Relaxed structures from a DFT study of B on Si's site near the interface of SiO2 on Si3N4

They can include metastable forms and reference structures, such as a clean host or a free molecule. Learned potentials proposed many of the starting structures, and made any amorphous part.

A periodic cell (BH11N81O75Si96, net moment 1 μB), relaxed in r2SCAN:
264
Lattice="11.3 0 0 0 11.3 0 0.0291 0.0511 25.4063" pbc="T T T"
O 6.313 10.118 0.141
Si 6.846 8.582 0.224
N 1.847 6.432 0.321
Si 3.198 9.7 0.306
O 10.469 10.552 0.308
O 8.974 5.876 0.394
N 10.722 7.833 0.407
Si 9.651 2.241 0.678
N 4.184 8.352 0.824
O 4.992 5.946 0.858
N 1.656 9.236 0.858
O 11.064 2.966 1.005
Si 1.161 2.059 1.076
Si 6.091 4.795 1.073
N 3.763 11.123 1.089
N 8.287 3.059 1.237
Si 3.453 3.872 1.305
Si 5.494 10.879 1.269
Si 10.029 6.592 1.385
N 6.243 1.017 1.591
O 2.55 2.572 1.74
N 5.067 3.503 1.706
N 9.268 0.855 1.843
N 6.641 7.958 1.844
Si 10.63 11.102 1.848
Si 1.563 6.13 1.923
Si 7.757 1.562 2.028
N 11.223 5.511 1.999
N 0.666 0.887 2.212
N 2.74 4.984 2.38
N 7.106 5.251 2.428
Si 5.025 8.392 2.362
Si 1.304 9.17 2.55
Si 5.499 2.146 2.693
Si 8.027 3.853 2.734
N 5.201 10.032 2.805
Si 7.406 6.89 2.919
N 9.155 7.062 2.923
H 10.269 9.041 2.896
N 10.981 9.764 2.852
Si 3.753 11 2.876
N 1.484 7.535 3.075
N 7.075 2.521 3.378
Si 10.987 4.622 3.429
H 3.714 6.783 3.445
N 2.374 10.171 3.503
N 4.304 1.249 3.633
N 9.468 3.876 3.693
N 4.434 7.448 3.699
H 9.693 1.472 3.82
Si 0.699 1.698 3.822
N 0.867 3.433 3.771
Si 2.385 4.24 3.857
N 10.449 1.32 4.472
Si 9.699 6.741 4.546
N 6.873 7.216 4.609
N 11.18 5.99 4.657
Si 1.369 6.92 4.708
N 2.425 5.658 4.763
N 1.942 1.134 4.909
N 3.428 3.508 5.008
Si 3.518 1.845 5.096
Si 1.888 10.701 5.08
H 7.388 2.381 5.18
Si 5.254 7.142 5.169
N 8.549 5.511 5.292
Si 9.044 3.876 5.383
N 0.326 10.384 5.675
Si 10.285 0.292 5.768
N 8.03 2.646 5.942
N 9.275 7.78 5.87
Si 3.307 4.962 5.977
Si 7.821 6.833 5.999
N 4.873 5.633 6.053
N 1.858 7.703 6.208
N 3.077 10.137 6.229
H 10.905 4.891 6.255
N 8.916 10.676 6.275
H 5.553 10.656 6.435
N 5.087 8.25 6.54
N 10.197 4.234 6.589
N 4.173 1.522 6.685
Si 3.364 8.515 6.776
Si 9.306 9.093 6.916
Si 4.278 11.122 6.971
N 10.742 0.855 7.292
N 2.276 5.171 7.388
N 7.009 6.542 7.449
Si 0.37 10.639 7.372
Si 7.446 2.468 7.546
Si 5.791 5.254 7.468
N 6.056 3.529 7.661
Si 1.831 6.802 7.735
N 7.702 9.155 7.761
Si 7.979 10.895 7.757
N 6.789 0.859 7.924
Si 6.328 8.134 7.874
N 10.762 9.298 7.963
Si 4.653 2.537 8.087
N 1.631 0.217 8.153
N 0.555 3.177 8.242
Si 10.227 3.805 8.241
N 3.179 7.69 8.314
Si 0.522 1.498 8.398
N 8.913 2.723 8.492
Si 1.944 4.07 8.637
N 4.212 10.837 8.702
N 3.238 3.073 8.88
N 4.898 5.532 8.88
N 0.591 6.962 8.944
Si 5.653 0.368 9.245
N 8.88 11.182 9.193
Si 0.242 8.615 9.31
Si 2.593 10.969 9.444
N 10.192 4.899 9.549
Si 4.289 7.016 9.452
N 5.612 8.148 9.478
Si 9.398 1.482 9.599
H 5.261 4.979 9.649
N 5.084 1.859 9.712
N 1.694 9.55 9.875
N 11.088 1.304 9.968
H 9.328 4.908 10.073
N 1.675 4.814 10.175
Si 0.232 5.755 10.201
N 6.468 10.65 10.3
Si 3.557 2.298 10.428
N 2.407 0.994 10.68
Si 8.049 11.189 10.686
N 10.893 8.698 10.893
Si 5.856 9.148 10.858
N 8.431 1.595 10.99
N 3.831 6.502 11.037
H 8.778 7.072 11.041
Si 0.642 0.876 11.383
Si 2.902 5.024 11.361
Si 1.164 9.223 11.476
N 3.659 3.485 11.713
N 11.144 6.261 11.834
Si 9.956 7.56 11.773
O 7.033 8.755 11.94
N 4.451 9.19 11.915
N 8.696 10.769 12.241
Si 3.747 7.651 12.323
N 0.936 10.689 12.282
N 2.016 8.018 12.405
Si 9.073 1.184 12.507
N 10.776 1.613 12.6
O 2.203 5.416 12.785
O 5.603 4.76 12.909
Si 1.127 6.62 12.943
Si 7.426 9.954 13.018
N 6.076 11.081 13.037
Si 4.529 3.557 13.258
N 9.609 8.183 13.327
Si 4.599 10.261 13.328
H 10.189 8.992 13.533
O 3.25 11.144 13.53
O 5.409 2.262 13.595
O 8.035 1.645 13.691
N 4.648 7.065 13.746
Si 1.688 10.758 13.813
Si 6.012 5.981 13.898
O 7.456 6.778 13.872
Si 6.498 1.157 13.974
Si 0.113 1.905 14.142
O 1.214 3.078 14.171
O 0.812 6.888 14.52
Si 8.408 7.958 14.53
O 0.894 0.571 14.633
O 3.605 3.771 14.616
O 1.51 9.428 14.678
N 7.561 9.459 14.664
N 4.839 9.556 14.906
O 10.262 2.221 15.206
Si 4.509 7.924 15.246
O 6.215 5.17 15.295
Si 2.252 3.299 15.418
O 6.374 0.54 15.484
Si 1.517 8.024 15.468
Si 6.273 10.199 15.659
O 3.039 7.622 15.823
O 9.113 7.769 15.965
O 2.441 1.878 16.23
O 5.634 7.401 16.318
O 1.514 4.362 16.446
Si 6.332 5.965 16.699
Si 10.245 2.006 16.807
O 10.5 5.795 16.825
O 0.809 8.247 16.889
O 8.759 1.535 17.155
Si 9.301 6.791 17.241
O 0.098 0.981 17.254
O 7.82 6.102 17.33
O 6.143 9.964 17.266
Si 1.704 0.908 17.368
Si 0.209 4.672 17.414
O 1.972 10.584 17.465
O 10.571 3.375 17.564
O 5.453 5.103 17.697
Si 1.217 9.27 18.103
O 4.69 2.796 18.416
Si 7.984 1.791 18.545
O 7.289 3.255 18.553
O 6.845 0.706 18.711
O 2.266 1.587 18.728
Si 5.817 3.92 18.727
O 9.666 7.517 18.654
O 11.086 9.719 18.725
Si 5.836 10.779 18.65
O 4.379 0.168 18.785
O 0.61 5.114 18.896
Si 3.823 1.649 19.168
O 2.107 8.433 19.188
Si 9.985 8.849 19.549
O 9.065 1.52 19.706
O 8.565 9.573 19.797
O 6.047 9.859 19.971
O 5.81 4.689 20.137
O 3.856 6.588 20.156
Si 0.757 4.998 20.507
Si 2.529 7.487 20.467
O 3.896 2.097 20.711
O 1.851 3.83 20.731
O 1.329 6.472 20.904
Si 7.388 9.864 20.893
Si 4.864 5.648 21.04
O 10.634 8.729 21.04
Si 9.022 1.005 21.242
O 10.658 4.592 21.28
O 7.705 0.054 21.506
Si 3.147 3.278 21.536
O 10.281 0.05 21.571
O 2.918 8.46 21.713
O 4.05 4.563 21.904
O 5.8 6.587 21.937
O 9.069 2.404 22.052
O 7.273 8.753 22.066
Si 10.867 9.947 22.123
O 1.142 10.254 22.353
Si 10.098 3.599 22.48
O 2.709 2.569 22.886
Si 6.786 7.421 22.89
Si 2.198 9.182 22.958
O 0.078 2.85 23.07
O 8.073 6.51 23.3
O 10.119 9.459 23.47
O 9.301 4.34 23.693
Si 1.503 3.161 23.771
O 1.554 4.809 23.845
O 1.244 8.151 23.764
O 3.583 6.436 24.069
O 3.227 9.8 24.065
Si 8.306 5.368 24.437
N 6.049 7.748 24.402
H 9.616 1.777 24.721
B 2.558 5.507 24.66
O 1.528 1.995 24.936
O 6.893 4.769 25.02
Si 4.611 7.102 25.123
Si 9.949 9.222 25.054
O 3.277 4.347 25.211
Si 1.098 7.91 25.346
O 8.426 8.824 25.319

A periodic cell (BH11N81O75Si96, charge +1), relaxed in r2SCAN:
264
Lattice="11.3 0 0 0 11.3 0 0.0291 0.0511 25.4063" pbc="T T T"
O 6.289 10.114 0.123
Si 6.852 8.59 0.218
N 1.82 6.411 0.317
Si 3.204 9.7 0.286
O 10.508 10.555 0.302
O 8.971 5.882 0.388
N 10.718 7.837 0.396
Si 9.654 2.257 0.667
N 4.173 8.342 0.821
O 5.001 5.946 0.863
N 1.673 9.207 0.86
O 11.07 2.977 1.011
Si 1.165 2.066 1.069
Si 6.104 4.793 1.074
N 3.761 11.121 1.083
N 8.293 3.071 1.245
Si 3.462 3.874 1.305
Si 5.498 10.894 1.255
Si 10.014 6.606 1.38
N 6.251 1.022 1.588
O 2.557 2.576 1.731
N 5.074 3.506 1.71
N 9.271 0.856 1.814
N 6.634 7.966 1.841
Si 10.636 11.116 1.843
Si 1.562 6.136 1.942
Si 7.768 1.569 2.026
N 11.219 5.526 1.999
N 0.681 0.886 2.201
N 2.742 4.988 2.378
N 7.108 5.256 2.433
Si 5.019 8.391 2.362
Si 1.306 9.168 2.556
Si 5.509 2.15 2.694
Si 8.033 3.86 2.749
N 10.989 9.768 2.84
N 5.191 10.038 2.784
Si 7.402 6.894 2.923
N 9.152 7.078 2.91
H 10.271 9.053 2.909
Si 3.747 11.016 2.873
N 1.485 7.535 3.083
N 7.081 2.519 3.38
Si 10.984 4.611 3.43
H 3.689 6.799 3.441
N 2.378 10.172 3.498
N 4.308 1.252 3.627
N 9.476 3.862 3.704
N 4.417 7.455 3.694
Si 0.707 1.692 3.811
N 0.873 3.427 3.757
H 9.684 1.646 3.922
Si 2.386 4.236 3.855
N 10.462 1.292 4.451
Si 9.682 6.729 4.542
N 11.172 5.984 4.643
N 6.852 7.266 4.6
Si 1.355 6.912 4.718
N 2.417 5.655 4.764
N 1.95 1.131 4.899
N 3.43 3.507 5.008
Si 3.525 1.843 5.097
Si 1.889 10.703 5.078
H 7.397 2.409 5.184
N 8.522 5.53 5.239
Si 5.244 7.142 5.159
Si 9.043 3.925 5.407
N 0.326 10.387 5.665
Si 10.282 0.293 5.764
N 8.043 2.666 5.944
N 9.27 7.789 5.852
Si 3.303 4.959 5.978
N 4.869 5.636 6.046
Si 7.814 6.835 5.977
N 1.846 7.698 6.215
N 3.078 10.133 6.223
H 10.906 4.897 6.293
N 8.916 10.68 6.278
H 5.553 10.632 6.434
N 10.218 4.213 6.603
N 5.067 8.23 6.551
N 4.181 1.514 6.68
Si 3.345 8.517 6.781
Si 9.302 9.089 6.907
Si 4.282 11.116 6.972
N 10.75 0.853 7.286
N 2.274 5.165 7.388
N 7.009 6.542 7.434
Si 0.37 10.632 7.367
Si 7.454 2.47 7.543
Si 5.796 5.251 7.463
N 6.057 3.527 7.653
Si 1.819 6.794 7.742
N 7.7 9.155 7.755
Si 7.981 10.894 7.759
N 6.793 0.857 7.922
Si 6.341 8.125 7.889
N 10.76 9.294 7.957
N 1.633 0.203 8.149
Si 4.661 2.533 8.088
Si 10.227 3.799 8.245
N 0.561 3.166 8.27
N 3.174 7.687 8.319
Si 0.525 1.484 8.404
N 8.913 2.717 8.497
Si 1.953 4.068 8.648
N 4.214 10.831 8.699
N 3.247 3.071 8.879
N 4.898 5.533 8.869
N 0.582 6.955 8.943
Si 5.657 0.362 9.247
N 8.881 11.18 9.197
Si 0.235 8.609 9.311
Si 2.596 10.964 9.445
Si 4.295 7.01 9.462
N 5.614 8.143 9.481
Si 9.392 1.483 9.608
N 10.195 4.887 9.559
H 5.247 4.967 9.636
N 5.087 1.853 9.709
N 1.697 9.538 9.868
N 11.087 1.287 9.965
H 9.335 4.887 10.091
N 1.682 4.817 10.176
Si 0.231 5.748 10.211
N 6.472 10.642 10.295
Si 3.563 2.295 10.432
N 2.406 0.992 10.671
Si 8.05 11.183 10.696
N 10.896 8.693 10.894
Si 5.86 9.144 10.867
N 8.43 1.59 10.997
N 3.837 6.496 11.04
H 8.781 7.069 11.041
Si 0.643 0.868 11.39
Si 2.908 5.018 11.37
Si 1.169 9.212 11.478
N 3.664 3.48 11.712
N 11.146 6.259 11.837
Si 9.954 7.556 11.78
O 7.04 8.752 11.94
N 4.452 9.187 11.914
N 8.702 10.763 12.244
Si 3.754 7.646 12.33
N 0.947 10.681 12.277
N 2.021 8.007 12.399
Si 9.077 1.179 12.514
N 10.782 1.609 12.596
O 2.204 5.409 12.788
O 5.604 4.758 12.909
Si 1.131 6.614 12.949
Si 7.431 9.948 13.024
N 6.083 11.076 13.034
Si 4.537 3.553 13.263
N 9.61 8.18 13.331
Si 4.604 10.26 13.33
H 10.197 8.981 13.545
O 3.256 11.147 13.523
O 5.417 2.256 13.589
O 8.041 1.638 13.696
N 4.65 7.061 13.748
Si 1.698 10.755 13.815
Si 6.015 5.976 13.902
O 7.458 6.774 13.873
Si 6.502 1.152 13.976
Si 0.12 1.903 14.142
O 1.225 3.071 14.163
O 0.815 6.887 14.521
Si 8.409 7.952 14.536
O 0.892 0.562 14.628
O 3.611 3.766 14.615
O 1.526 9.419 14.67
N 7.562 9.453 14.667
N 4.84 9.553 14.905
O 10.266 2.223 15.201
Si 4.512 7.921 15.25
O 6.214 5.165 15.298
Si 2.256 3.295 15.416
O 6.374 0.535 15.484
Si 1.522 8.021 15.471
Si 6.273 10.194 15.663
O 3.043 7.615 15.828
O 9.117 7.768 15.968
O 2.441 1.873 16.225
O 5.642 7.401 16.314
O 1.516 4.359 16.439
Si 6.335 5.963 16.701
Si 10.244 2.006 16.804
O 10.505 5.794 16.82
O 0.807 8.251 16.886
O 8.757 1.536 17.147
O 0.097 0.979 17.248
Si 9.304 6.787 17.242
O 7.824 6.097 17.329
O 6.139 9.96 17.268
Si 1.702 0.909 17.367
Si 0.212 4.67 17.407
O 1.972 10.585 17.464
O 10.573 3.374 17.562
O 5.453 5.11 17.704
Si 1.214 9.274 18.099
O 4.687 2.799 18.411
Si 7.981 1.792 18.536
O 7.288 3.256 18.55
Si 5.831 10.78 18.648
O 6.845 0.704 18.708
O 2.263 1.591 18.726
Si 5.816 3.919 18.724
O 9.669 7.513 18.656
O 11.084 9.721 18.725
O 4.375 0.17 18.783
O 0.616 5.115 18.888
Si 3.821 1.652 19.161
O 2.105 8.435 19.184
Si 9.983 8.849 19.543
O 9.063 1.522 19.699
O 8.563 9.572 19.796
O 6.041 9.861 19.97
O 5.807 4.681 20.141
O 3.858 6.588 20.148
Si 0.755 5 20.497
Si 2.528 7.486 20.454
O 3.897 2.102 20.706
O 1.843 3.829 20.736
O 1.331 6.472 20.903
Si 7.385 9.87 20.885
Si 4.86 5.645 21.032
O 10.631 8.734 21.039
Si 9.015 1.01 21.233
O 10.655 4.599 21.273
O 7.703 0.056 21.505
Si 3.146 3.28 21.527
O 10.278 0.062 21.574
O 2.92 8.457 21.705
O 4.038 4.571 21.906
O 5.787 6.584 21.946
O 9.058 2.411 22.045
O 7.266 8.759 22.066
Si 10.861 9.955 22.111
O 1.137 10.258 22.353
Si 10.09 3.602 22.463
O 2.71 2.57 22.881
Si 6.784 7.425 22.874
Si 2.196 9.185 22.938
O 0.067 2.849 23.062
O 8.07 6.52 23.302
O 10.117 9.464 23.466
O 9.304 4.346 23.687
Si 1.492 3.144 23.754
O 1.25 8.148 23.754
O 1.555 4.796 23.855
O 3.564 6.447 24.09
O 3.225 9.801 24.055
Si 8.307 5.37 24.427
N 6.055 7.747 24.403
H 9.623 1.808 24.705
B 2.561 5.481 24.655
O 1.524 1.99 24.929
O 6.895 4.771 25.018
Si 9.954 9.24 25.046
Si 4.626 7.092 25.123
O 3.296 4.35 25.211
Si 1.08 7.906 25.325
O 8.432 8.856 25.343

A periodic cell (BH11N81O75Si96, charge -1), relaxed in r2SCAN:
264
Lattice="11.3 0 0 0 11.3 0 0.0291 0.0511 25.4063" pbc="T T T"
O 6.304 10.129 0.134
Si 6.838 8.592 0.225
N 1.835 6.431 0.319
Si 3.196 9.707 0.307
O 10.466 10.561 0.314
O 8.978 5.886 0.379
N 10.717 7.837 0.402
Si 9.635 2.26 0.693
O 4.989 5.943 0.844
N 4.177 8.358 0.817
N 1.653 9.24 0.854
O 11.065 2.966 0.993
Si 1.16 2.06 1.072
Si 6.101 4.804 1.082
N 3.762 11.133 1.081
N 8.286 3.089 1.273
Si 3.452 3.881 1.303
Si 5.497 10.896 1.271
Si 10.014 6.602 1.396
N 6.25 1.03 1.599
O 2.555 2.573 1.721
N 5.066 3.512 1.702
N 9.258 0.866 1.823
N 6.627 7.964 1.831
Si 1.542 6.125 1.924
Si 10.617 11.119 1.861
N 11.206 5.505 1.999
Si 7.761 1.586 2.055
N 0.674 0.884 2.201
N 2.728 4.984 2.375
N 7.1 5.274 2.434
Si 5.018 8.402 2.36
Si 1.293 9.172 2.549
Si 5.498 2.158 2.697
Si 8.025 3.883 2.784
N 10.976 9.77 2.847
N 5.196 10.044 2.797
Si 7.391 6.918 2.941
N 9.147 7.098 2.897
H 10.262 9.05 2.918
Si 3.747 11.008 2.871
N 1.466 7.535 3.073
N 7.06 2.538 3.397
Si 10.977 4.608 3.438
H 3.643 6.842 3.45
N 2.371 10.172 3.498
N 4.299 1.256 3.627
N 9.483 3.837 3.722
N 4.394 7.474 3.688
Si 0.704 1.689 3.817
N 0.87 3.42 3.757
Si 2.377 4.239 3.855
H 9.71 1.819 4.054
N 10.461 1.273 4.446
Si 9.655 6.707 4.528
N 11.155 5.983 4.645
N 6.824 7.365 4.585
Si 1.335 6.912 4.709
N 2.401 5.656 4.761
N 1.949 1.129 4.904
N 3.428 3.513 5.004
Si 3.518 1.849 5.094
N 8.442 5.537 5.129
Si 1.886 10.7 5.077
H 7.404 2.444 5.191
Si 5.238 7.195 5.15
Si 9.03 3.995 5.437
N 0.322 10.391 5.669
Si 10.279 0.295 5.77
Si 7.784 6.828 5.923
N 9.263 7.766 5.851
N 8.056 2.689 5.951
Si 3.304 4.973 5.968
N 4.864 5.654 6.029
N 1.841 7.693 6.215
N 3.066 10.131 6.23
H 10.874 4.942 6.333
N 8.915 10.67 6.275
H 5.551 10.662 6.412
N 10.189 4.253 6.631
N 5.059 8.262 6.556
N 4.17 1.52 6.684
Si 3.345 8.51 6.788
Si 9.29 9.07 6.892
Si 4.277 11.116 6.959
N 10.735 0.84 7.308
N 2.28 5.16 7.39
Si 5.792 5.26 7.435
N 7.004 6.543 7.407
Si 0.36 10.626 7.37
Si 7.465 2.475 7.54
N 6.06 3.53 7.652
Si 1.821 6.785 7.738
Si 7.981 10.885 7.749
N 7.693 9.151 7.755
N 6.796 0.856 7.918
Si 6.323 8.125 7.851
N 10.757 9.28 7.956
Si 4.669 2.536 8.082
N 1.63 0.194 8.151
Si 10.253 3.779 8.23
N 0.586 3.142 8.281
N 3.159 7.682 8.327
Si 0.528 1.479 8.407
N 8.923 2.704 8.504
Si 1.954 4.051 8.638
N 4.217 10.83 8.694
N 3.264 3.077 8.888
N 4.903 5.532 8.857
N 0.581 6.944 8.952
Si 5.662 0.361 9.233
N 8.876 11.162 9.194
Si 0.236 8.599 9.303
Si 4.29 7.007 9.44
Si 2.598 10.954 9.435
N 5.612 8.138 9.47
Si 9.401 1.461 9.593
N 10.217 4.844 9.58
H 5.275 4.975 9.619
N 5.098 1.848 9.712
N 1.694 9.538 9.877
N 11.085 1.259 9.975
H 9.347 4.854 10.092
N 1.695 4.812 10.178
Si 0.237 5.728 10.205
N 6.464 10.643 10.303
Si 3.57 2.286 10.42
N 2.416 0.981 10.677
Si 8.049 11.175 10.681
Si 5.858 9.135 10.844
N 10.895 8.684 10.896
N 8.434 1.577 10.992
N 3.85 6.49 11.036
H 8.786 7.049 11.052
Si 0.65 0.856 11.376
Si 2.917 5.015 11.356
Si 1.167 9.209 11.471
N 3.67 3.472 11.716
N 11.155 6.245 11.844
Si 9.967 7.541 11.774
O 7.029 8.741 11.939
N 4.455 9.181 11.914
N 8.699 10.75 12.24
Si 3.754 7.639 12.315
N 0.943 10.672 12.286
N 2.026 8.007 12.407
Si 9.08 1.164 12.501
N 10.781 1.593 12.604
O 2.223 5.408 12.788
O 5.615 4.748 12.914
Si 1.141 6.607 12.941
Si 7.426 9.941 13.009
N 6.079 11.071 13.04
Si 4.537 3.545 13.252
N 9.62 8.17 13.329
Si 4.602 10.25 13.32
H 10.187 8.991 13.52
O 3.257 11.138 13.535
O 5.421 2.255 13.604
O 8.047 1.626 13.695
N 4.658 7.055 13.747
Si 1.695 10.747 13.811
Si 6.019 5.972 13.896
O 7.466 6.765 13.877
Si 6.507 1.145 13.972
Si 0.121 1.891 14.137
O 1.223 3.065 14.167
O 0.826 6.875 14.522
Si 8.416 7.951 14.527
O 0.902 0.559 14.639
O 3.615 3.76 14.617
O 1.524 9.419 14.684
N 7.564 9.448 14.66
N 4.841 9.548 14.904
O 10.276 2.22 15.208
Si 4.517 7.915 15.242
O 6.222 5.163 15.298
Si 2.258 3.292 15.411
O 6.381 0.531 15.485
Si 1.528 8.012 15.466
Si 6.276 10.189 15.652
O 3.05 7.611 15.829
O 9.114 7.767 15.968
O 2.444 1.874 16.233
O 5.641 7.397 16.319
O 1.518 4.356 16.44
Si 6.337 5.961 16.698
Si 10.252 2.006 16.806
O 10.502 5.789 16.822
O 0.818 8.238 16.888
O 8.764 1.541 17.15
Si 9.305 6.788 17.242
O 0.1 0.976 17.259
O 7.825 6.095 17.334
O 6.144 9.958 17.262
Si 1.707 0.904 17.367
Si 0.217 4.67 17.41
O 1.974 10.58 17.466
O 10.58 3.373 17.567
O 5.457 5.102 17.698
Si 1.22 9.264 18.101
O 4.692 2.797 18.416
Si 7.988 1.791 18.54
O 7.291 3.254 18.556
Si 5.84 10.777 18.643
O 6.849 0.705 18.699
O 2.269 1.582 18.728
Si 5.819 3.92 18.729
O 9.671 7.511 18.656
O 11.088 9.711 18.722
O 4.384 0.169 18.782
O 0.62 5.118 18.888
Si 3.826 1.649 19.168
O 2.111 8.432 19.188
Si 9.987 8.846 19.55
O 9.07 1.515 19.698
O 8.566 9.571 19.788
O 6.051 9.861 19.965
O 5.812 4.691 20.137
O 3.854 6.585 20.153
Si 0.761 4.999 20.503
Si 2.53 7.488 20.471
O 3.899 2.099 20.71
O 1.861 3.835 20.719
O 1.328 6.474 20.9
Si 7.392 9.864 20.889
Si 4.866 5.652 21.042
O 10.63 8.729 21.042
Si 9.028 1.005 21.238
O 10.66 4.591 21.265
O 7.708 0.057 21.496
Si 3.148 3.281 21.537
O 10.284 0.047 21.563
O 2.919 8.461 21.712
O 4.055 4.563 21.902
O 5.8 6.598 21.928
O 9.074 2.407 22.039
O 7.275 8.755 22.059
Si 10.867 9.946 22.129
O 1.145 10.251 22.341
Si 10.1 3.604 22.477
O 2.706 2.572 22.881
Si 6.783 7.427 22.894
Si 2.198 9.182 22.962
O 0.083 2.856 23.056
O 8.068 6.511 23.29
O 10.121 9.469 23.475
O 9.297 4.351 23.674
Si 1.502 3.168 23.774
O 1.55 4.817 23.83
O 1.242 8.153 23.761
O 3.576 6.445 24.067
O 3.224 9.81 24.061
Si 8.305 5.374 24.437
N 6.041 7.759 24.395
H 9.581 1.829 24.723
B 2.549 5.516 24.662
O 1.525 1.997 24.927
O 6.894 4.773 25.016
Si 4.606 7.107 25.125
Si 9.946 9.232 25.065
O 3.262 4.35 25.206
Si 1.091 7.914 25.348
O 8.417 8.834 25.301
